Calculated properties

According to r2SCAN + T-matrix and Boltzmann transport, Ta on Al's site in zinc-blende AlAs [F-43m] (charge +2, no free-carrier scattering, 1e20 defects/cm³) (remark: this method missed its lab check on dopants that give free carriers; the defect's scattering is probably a little low) has a lattice thermal conductivity at 300 K (free paths limited by boundaries to 20 nm) of 6.19 W/(m K), a lattice thermal conductivity at 300 K (free paths limited by boundaries to 100 nm) of 11.3 W/(m K) and a lattice thermal conductivity at 300 K (free paths limited by boundaries to 1000 nm) of 17.2 W/(m K).

At the PBEsol (partly with r2SCAN force constants) + T-matrix and Boltzmann transport level, interstitial Cr in wurtzite AlN [P63mc] (charge +3, 3 unpaired electrons, no free-carrier scattering, averaged over directions) (remark: the same calculation in r2SCAN missed its lab check on dopants that give free carriers; the defect's scattering is probably a little low; leaves out scattering by the defect's spin or reorientation) shows a lattice thermal conductivity at 300 K (1e17 defects/cm³) of 312 W/(m K), a lattice thermal conductivity at 300 K (1e18 defects/cm³) of 304 W/(m K), a lattice thermal conductivity at 300 K (1e19 defects/cm³) of 253 W/(m K), a lattice thermal conductivity at 300 K (1e20 defects/cm³) of 125 W/(m K) and a lattice thermal conductivity at 300 K (1e21 defects/cm³) of 41.4 W/(m K).

According to PBEsol (partly with r2SCAN force constants) + T-matrix and Boltzmann transport, Sr on Ga's site in β-Ga2O3 [C2/m] (octahedral Ga site, charge -1, no free-carrier scattering, 1e20 defects/cm³, axes b < c < a) (remark: the same calculation in r2SCAN missed its lab check on dopants that give free carriers; the defect's scattering is probably a little low) has a lattice thermal conductivity at 300 K (along a) of 9.77 W/(m K), a lattice thermal conductivity at 300 K (along b) of 16.2 W/(m K) and a lattice thermal conductivity at 300 K (perpendicular to a and b) of 12.4 W/(m K).

At the r2SCAN + T-matrix and Boltzmann transport level, Si in an interstitial position (Si_i) in ZnInGaO4 [R3m] (ordered model, charge +4, no free-carrier scattering, 1e20 defects/cm³, averaged over directions) (remark: this method missed its lab check on dopants that give free carriers; the defect's scattering is probably a little low; the real, disordered material conducts heat much less well; rough, as an atom is too loosely held to be harmonic; its structure depends on the supercell's size) shows a lattice thermal conductivity at 300 K (with only the defect's force-constant change, as if it had no mass) of 9.76 W/(m K).

At the r2SCAN + T-matrix and Boltzmann transport level, an Al-on-C substitution (AlC) in 4H-SiC (4H polytype, hexagonal (h) C site, charge +3, 2 unpaired electrons, Al relaxed off the site, like an interstitial beside a vacancy, no free-carrier scattering, 1e20 defects/cm³, averaged over directions) (remark: this method missed its lab check on dopants that give free carriers; leaves out scattering by the defect's spin or reorientation) shows a lattice thermal conductivity at 300 K (with only the defect's mass change) of 373 W/(m K).

At the HSE06 (partly with r2SCAN force constants) + T-matrix and Boltzmann transport level, Mg in an interstitial position (Mg_i) in cassiterite (SnO2) (charge +2, no free-carrier scattering, averaged over directions) (remark: the same calculation in r2SCAN missed its lab check on dopants that give free carriers; the defect's scattering is probably a little low) shows a lattice thermal conductivity at 300 K (1e17 defects/cm³) of 47.7 W/(m K), a lattice thermal conductivity at 300 K (1e18 defects/cm³) of 47.4 W/(m K), a lattice thermal conductivity at 300 K (1e19 defects/cm³) of 45.0 W/(m K), a lattice thermal conductivity at 300 K (1e20 defects/cm³) of 32.7 W/(m K) and a lattice thermal conductivity at 300 K (1e21 defects/cm³) of 14.7 W/(m K).

At the HSE06 (partly with r2SCAN force constants) + T-matrix and Boltzmann transport level, an Y-on-In substitution (YIn) in InN (neutral, 1e20 defects/cm³, averaged over directions) (remark: the same calculation in r2SCAN missed its lab check) shows a lattice thermal conductivity at 300 K (free paths limited by boundaries to 20 nm) of 12.2 W/(m K), a lattice thermal conductivity at 300 K (free paths limited by boundaries to 100 nm) of 31.3 W/(m K) and a lattice thermal conductivity at 300 K (free paths limited by boundaries to 1000 nm) of 64.4 W/(m K).

According to r2SCAN + T-matrix and Boltzmann transport, F in an interstitial position (F_i) in zincblende Ge0.5Si0.5 [F-43m] (ordered model, charge +1, no free-carrier scattering, 1e20 defects/cm³) (remark: this method missed its lab check on dopants that give free carriers; the real, disordered material conducts heat much less well; rough, as an atom is too loosely held to be harmonic; its structure depends on the supercell's size) has a lattice thermal conductivity at 300 K (free paths limited by boundaries to 20 nm) of 8.44 W/(m K), a lattice thermal conductivity at 300 K (free paths limited by boundaries to 100 nm) of 19.1 W/(m K) and a lattice thermal conductivity at 300 K (free paths limited by boundaries to 1000 nm) of 38.0 W/(m K).

At the HSE06 (partly with r2SCAN force constants) + T-matrix and Boltzmann transport level, interstitial P in β-Si3N4 [P63/m] (charge +2, 1 unpaired electron, no free-carrier scattering, averaged over directions) (remark: the same calculation in r2SCAN missed its lab check on dopants that give free carriers; the defect's scattering is probably a little low; leaves out scattering by the defect's spin or reorientation; this method makes the pure crystal's conductivity far too high) shows a lattice thermal conductivity at 300 K (1e17 defects/cm³) of 204 W/(m K), a lattice thermal conductivity at 300 K (1e18 defects/cm³) of 201 W/(m K), a lattice thermal conductivity at 300 K (1e19 defects/cm³) of 177 W/(m K), a lattice thermal conductivity at 300 K (1e20 defects/cm³) of 102 W/(m K) and a lattice thermal conductivity at 300 K (1e21 defects/cm³) of 38.0 W/(m K).

According to PBEsol (partly with r2SCAN force constants) + T-matrix and Boltzmann transport, a Pd-on-Zn substitution (PdZn) in ZnO (charge +1, 3 unpaired electrons, no free-carrier scattering, 1e20 defects/cm³, averaged over directions) (remark: the same calculation in r2SCAN missed its lab check on dopants that give free carriers; the defect's scattering is probably a little low; leaves out scattering by the defect's spin or reorientation) has a lattice thermal conductivity at 300 K (with only the defect's force-constant change) of 34.1 W/(m K).

At the r2SCAN + T-matrix and Boltzmann transport level, Ti on C's site in C [Fd-3m] (charge -1, 1 unpaired electron, no free-carrier scattering) (remark: this method missed its lab check on dopants that give free carriers; leaves out scattering by the defect's spin or reorientation; rough, as its electronic state depends on the k-points) shows a lattice thermal conductivity at 300 K (1e17 defects/cm³) of 2310 W/(m K), a lattice thermal conductivity at 300 K (1e18 defects/cm³) of 2120 W/(m K), a lattice thermal conductivity at 300 K (1e19 defects/cm³) of 1380 W/(m K) and a lattice thermal conductivity at 300 K (1e20 defects/cm³) of 460 W/(m K).

According to r2SCAN + T-matrix and Boltzmann transport, Al in an interstitial position (Al_i) in zincblende BN (charge +1, no free-carrier scattering, 1e20 defects/cm³) (remark: this method missed its lab check on dopants that give free carriers; the defect's scattering is probably a little low) has a lattice thermal conductivity at 300 K (free paths limited by boundaries to 20 nm) of 46.7 W/(m K), a lattice thermal conductivity at 300 K (free paths limited by boundaries to 100 nm) of 92.1 W/(m K) and a lattice thermal conductivity at 300 K (free paths limited by boundaries to 1000 nm) of 134 W/(m K).

At the r2SCAN + T-matrix and Boltzmann transport level, interstitial W in cubic BAs [F-43m] (neutral, 1e20 defects/cm³) (remark: this method missed its lab check; rough, as a distortion around the defect is nearly unstable) shows a lattice thermal conductivity at 300 K (free paths limited by boundaries to 20 nm) of 13.0 W/(m K), a lattice thermal conductivity at 300 K (free paths limited by boundaries to 100 nm) of 23.7 W/(m K) and a lattice thermal conductivity at 300 K (free paths limited by boundaries to 1000 nm) of 34.8 W/(m K).

At the PBEsol (partly with r2SCAN force constants) + T-matrix and Boltzmann transport level, Ni in an interstitial position (Ni_i) in GaN (neutral, 1e20 defects/cm³) (remark: the same calculation in r2SCAN missed its lab check; rough, as an atom is too loosely held to be harmonic) shows a lattice thermal conductivity at 300 K (perpendicular to c) of 69.9 W/(m K) and a lattice thermal conductivity at 300 K (along c) of 77.6 W/(m K).

At the r2SCAN + T-matrix and Boltzmann transport level, Al in an interstitial position (Al_i) in InAs (charge +3, no free-carrier scattering, 1e20 defects/cm³) (remark: this method missed its lab check on dopants that give free carriers; the defect's scattering is probably a little low; the host's gap nearly or wholly closes in this functional) shows a lattice thermal conductivity at 300 K (free paths limited by boundaries to 20 nm) of 2.30 W/(m K), a lattice thermal conductivity at 300 K (free paths limited by boundaries to 100 nm) of 4.27 W/(m K) and a lattice thermal conductivity at 300 K (free paths limited by boundaries to 1000 nm) of 8.34 W/(m K).

At the PBEsol (partly with r2SCAN force constants) + T-matrix and Boltzmann transport level, a Re-on-Mg substitution (ReMg) in MgO (charge -1, no free-carrier scattering, 1e20 defects/cm³) (remark: the same calculation in r2SCAN missed its lab check on dopants that give free carriers; the defect's scattering is probably a little low) shows a lattice thermal conductivity at 300 K (with only the defect's force-constant change) of 37.9 W/(m K).

According to HSE06 (partly with r2SCAN force constants) + T-matrix and Boltzmann transport, a P-on-Te substitution (PTe) in ZnTe (charge -1, no free-carrier scattering, 1e20 defects/cm³) (remark: the same calculation in r2SCAN missed its lab check on dopants that give free carriers; the defect's scattering is probably a little low) has a lattice thermal conductivity at 300 K (with only the defect's force-constant change) of 16.3 W/(m K).

At the r2SCAN + T-matrix and Boltzmann transport level, a Co-on-In substitution (CoIn) in bixbyite In2O3 (S6-symmetric In site, charge +1, 1 unpaired electron, no free-carrier scattering) (remark: this method missed its lab check on dopants that give free carriers; the defect's scattering is probably a little low; leaves out scattering by the defect's spin or reorientation; the change in the bonds probably reaches beyond the atoms calculated) shows a lattice thermal conductivity at 300 K (1e17 defects/cm³) of 13.4 W/(m K), a lattice thermal conductivity at 300 K (1e18 defects/cm³) of 13.4 W/(m K), a lattice thermal conductivity at 300 K (1e19 defects/cm³) of 13.3 W/(m K), a lattice thermal conductivity at 300 K (1e20 defects/cm³) of 12.6 W/(m K) and a lattice thermal conductivity at 300 K (1e21 defects/cm³) of 9.42 W/(m K).

According to r2SCAN + T-matrix and Boltzmann transport, Cr on Hf's site in monoclinic HfO2 [P21/c] (charge -1, 3 unpaired electrons, no free-carrier scattering, 1e20 defects/cm³, averaged over directions) (remark: this method missed its lab check on dopants that give free carriers; the defect's scattering is probably a little low; leaves out scattering by the defect's spin or reorientation; the host's anharmonic force constants fit less well than usual) has a lattice thermal conductivity at 300 K (free paths limited by boundaries to 20 nm) of 4.95 W/(m K), a lattice thermal conductivity at 300 K (free paths limited by boundaries to 100 nm) of 7.61 W/(m K) and a lattice thermal conductivity at 300 K (free paths limited by boundaries to 1000 nm) of 10.6 W/(m K).

At the r2SCAN + T-matrix and Boltzmann transport level, an O-on-Sb substitution (OSb) in GaSb (charge -1, O relaxed off the site, no free-carrier scattering, 1e20 defects/cm³) (remark: this method missed its lab check on dopants that give free carriers) shows a lattice thermal conductivity at 300 K (with only the defect's mass change) of 26.9 W/(m K).

At the HSE06 (partly with r2SCAN force constants) + T-matrix and Boltzmann transport level, a B-on-Se substitution (BSe) in ZnSe (charge -1, 2 unpaired electrons, no free-carrier scattering, 1e20 defects/cm³) (remark: the same calculation in r2SCAN missed its lab check on dopants that give free carriers; the defect's scattering is probably a little low; leaves out scattering by the defect's spin or reorientation; from a small supercell, whose images affect the defect strongly) shows a lattice thermal conductivity at 300 K (with only the defect's force-constant change) of 13.9 W/(m K).

According to PBEsol (partly with r2SCAN force constants) + T-matrix and Boltzmann transport, substitutional I (IGe) in Ge (charge +1, no free-carrier scattering, 1e20 defects/cm³) (remark: the same calculation in r2SCAN missed its lab check on dopants that give free carriers; rough, as its electronic state depends on the k-points; the host's gap nearly or wholly closes in this functional; the force constants are rough) has a lattice thermal conductivity at 300 K (with only the defect's mass change) of 43.2 W/(m K) and a lattice thermal conductivity at 300 K (with only the defect's force-constant change) of 24.2 W/(m K).

According to r2SCAN + T-matrix and Boltzmann transport, Ta in an interstitial position (Ta_i) in zincblende BP (charge +1, no free-carrier scattering) (remark: this method missed its lab check on dopants that give free carriers) has a lattice thermal conductivity at 300 K (1e17 defects/cm³) of 460 W/(m K), a lattice thermal conductivity at 300 K (1e18 defects/cm³) of 395 W/(m K), a lattice thermal conductivity at 300 K (1e19 defects/cm³) of 229 W/(m K) and a lattice thermal conductivity at 300 K (1e20 defects/cm³) of 74.4 W/(m K).

At the PBEsol (partly with r2SCAN force constants) + T-matrix and Boltzmann transport level, B in an interstitial position (B_i) in rutile GeO2 (charge +3, no free-carrier scattering, 1e20 defects/cm³, averaged over directions) (remark: the same calculation in r2SCAN missed its lab check on dopants that give free carriers; the defect's scattering is probably a little low) shows a lattice thermal conductivity at 300 K (free paths limited by boundaries to 20 nm) of 11.1 W/(m K), a lattice thermal conductivity at 300 K (free paths limited by boundaries to 100 nm) of 18.1 W/(m K) and a lattice thermal conductivity at 300 K (free paths limited by boundaries to 1000 nm) of 26.5 W/(m K).